Density: theory against experiment

CaCl2·2H2O (Pbcn): calculated: r²SCAN+rVV10 1.93 g/cm³ | measured: 1.85 g/cm³ (298 K); 1.835 g/cm³
orthorhombic MgGeN2 (Pna21): calculated: DFT-r2SCAN 4.42 g/cm³; DFT (LDA) 4.509 g/cm³; DFT-PBEsol 4.406 g/cm³; DFT-PBE 4.29 g/cm³; DFT-HSE06 4.43 g/cm³ | measured: 4.41 g/cm³ (X-ray density, X-ray powder diffraction)
NaFe3Al6Si6O21(BO3)3F (R3m): calculated: r²SCAN+U 3.34 g/cm³ | measured: 3.3 g/cm³ (buergerite (tourmaline), average for natural mineral); 3.31 g/cm³ (buergerite)
LaAgOS (P4/nmm): calculated: DFT-PBE 6.432 g/cm³; DFT-HSE06 6.5 g/cm³; DFT-r2SCAN 6.5 g/cm³; r²SCAN+D4 6.59 g/cm³; DFT-PBEsol 6.795 g/cm³ | measured: 6.3 g/cm³ (directly measured, not from X-ray cell, measured density)